Calculated properties

1. Mo₃Nb in Fm-3m: MS0 formation enthalpy -0.09 eV per atom
2. CSi₆Sn in Cm: DFT-PBEsol formation enthalpy 0.27 eV per atom
3. CSi₇Sn₈ in R3m: DFT-PBEsol formation enthalpy 0.31 eV per atom
4. Br₂Cl₂Li₂Zn in Cmm2: r2SCAN+D3(BJ) formation enthalpy -1.70 eV per atom
5. C₄Mo₂SiTi in P3m1: SevenNet-l3i5 (machine-learned potential) (remark: doubtful: it relaxed to a cell whose proportions differ from the given one's by over 8%) formation enthalpy 0.12 eV per atom
6. Mo2IrZn in P4/mmm: DFT (r2SCAN) formation enthalpy 0.02 eV per atom
7. N₅Nb₂Ta₂Ti in P3m1: hybrid DFT (HSE06) (remark: doubtful: it includes the strain energy of another functional's geometry) formation enthalpy -1.33 eV per atom
8. Mo₂NbSi₄Ti in Pm: DFT (r2SCAN) formation enthalpy -0.48 eV per atom
9. Hg₃Se₄Sn₂Te in R3m: DFT (LDA) (remark: doubtful: it includes the strain energy of another functional's geometry) formation enthalpy -0.23 eV per atom
10. B₇NP₆ in R3: RPA@r2SCAN formation enthalpy -0.46 eV per atom
11. HgMg₂SSe₂ in P3m1: N12 formation enthalpy -0.77 eV per atom
12. VW₃ in P4/mmm: DFT (r2SCAN) formation enthalpy -0.08 eV per atom
13. In₂Mg₃Pd₄ in P-3m1: DFT (LDA) formation enthalpy -0.64 eV per atom
14. Pt₃S₂ in R32: hybrid DFT (HSE06) formation enthalpy -0.08 eV per atom
15. IrRuSc₂ in Fm-3m: DFT (r2SCAN) formation enthalpy -0.92 eV per atom
16. Al₄TaTi₂ in I4/mmm: hybrid DFT (HSE06) (remark: doubtful: it includes the strain energy of another functional's geometry) formation enthalpy -0.32 eV per atom